Computed values

1. HfO2/SiO2 on Si(110), O atom (bonded to 2 Si at 1.64 Å with an angle of 129°; 3.0 Å from the defect's centre; 1.5 Å into the amorphous SiO2 from the Si/SiO2 interface at the channel's upper face) at a Si dangling bond (backed by three Si, a centre of the Pb family) (charge 0; spin moment 1 μB; 0.9 Å into the Si from the Si/SiO2 interface at the channel's upper face) in a stack: PBEsol ΔSCF on HSE06 geometries (remark: atoms' shifts narrowly missed their lab check; one small model of the interface; the mean of any spin-split line) O 1s core-level shift (CLS) referenced to the mean binding energy within the a-SiO2 on the channel's upper side in the absence of the defect -0.47 eV
2. bixbyite indium oxide, Au_In, charge +2, on the In site with 6 O at 2.18 Å, atom: O with 1 Au at 2.03 Å and 3 In at 2.23 to 2.29 Å, 2.0 Å from the defect: HSE06 ΔSCF on r2SCAN geometries (remark: such values missed their lab check) O 1s core-level shift (CLS) referenced to the ideal bulk crystal 1.43 eV